Calculated properties

| compound | system | method | remark | E_VBM − E_vac for the upper half of the slab [eV] | CBM of the slab's upper half vs. vacuum [eV] |
|---|---|---|---|---|---|
| GaN (0001) face bearing NH3 on one in four first-layer Ga atoms and NH2 on all the others, once Cl has displaced 8.6 NH2/nm² | 1.05 nm² surface cell | r²SCAN+rVV10 | the polar slab has an unscreened field | -6.45 | -3.64 |
| α-quartz SiO2(10-10) with 7.6 vicinal silanols per nm², after adsorbing 1.5 HCl per nm² | 1.31 nm² surface cell | r²SCAN+rVV10 | - | -8.28 | -1.59 |
| Ge(100)-(2×1), with one H on each dimer atom, after adsorbing 3.1 HCl per nm² | 1.28 nm² cell | r²SCAN+rVV10 | a rebuilt layer, which a real surface needn't reach; this method missed its lab check on level shifts | -5.82 | -4.22 |
| SnO2(110) (rutile), originally bare, carrying 14.0 adsorbed H per nm² | 1.29 nm² surface cell | HSE06//r²SCAN+rVV10 | a rebuilt layer, which a real surface needn't reach; electrons probably enter the slab's conduction band, so it's sensitive to the cell and method; sensitive to the slab's thickness | -4.86 | -2.82 |
| hydroxylated monoclinic ZrO2(001) surface bearing 7.5 bridging OH/nm², after 1.9 OH/nm² were substituted by Cl | 1.07 nm² surface cell | HSE06//r²SCAN+rVV10 | - | -8.03 | -2.99 |
| diamond(100)-(2×1), with one H on each dimer atom, after replacing 4.0 H per nm² by Br | 1.01 nm² surface cell | r²SCAN+rVV10 | this method missed its lab check on level shifts | -5.90 | -1.67 |
| GaAs(110) surface carrying 13.3 adsorbed fluorine atoms per nm², with no adsorbates beforehand | 1.35 nm² surface cell | r²SCAN+rVV10 | a rebuilt layer, which a real surface needn't reach; this method missed its lab check on level shifts | -7.09 | -5.83 |
| 4H-SiC(000-1)–H (one H per topmost C) after Cl substitution at 1.0 sites per nm² | 0.98 nm² surface cell | HSE06//r²SCAN+rVV10 | on the hexagonally stacked one of this polytype's two terraces; r2SCAN+rVV10 missed its lab check on level shifts | -4.94 | -1.50 |
| HF-covered hexagonal La2O3(0001) (0.8 HF per nm², starting from the bare surface) | 1.20 nm² surface cell | HSE06//r²SCAN+rVV10 | a rebuilt layer, which a real surface needn't reach | -6.23 | -1.10 |
| initially bare rutile GeO2(110) surface at HCl coverage of 0.9 nm⁻² | 1.07 nm² surface cell | r²SCAN+rVV10 | sensitive to the slab's thickness | -8.20 | -5.81 |
| initially clean β-Si3N4(10-10) surface after adsorption of 3.0 HBr molecules per nm² | 1.32 nm² surface cell | HSE06//r²SCAN+rVV10 | a rebuilt layer, which a real surface needn't reach | -6.42 | -2.10 |
| SrO-terminated tetragonal SrTiO3 (001), originally clean, after adsorbing 14.9 HF per square nanometre | 1.21 nm² surface cell | r²SCAN+rVV10 | a rebuilt layer, which a real surface needn't reach | -6.88 | -4.12 |